DFT results

[PBEsol+D3(BJ)] BiSbSe₂Te (space group R3m, rhombohedral), isolated sheet, 1 ML: electron affinity = 4.6 eV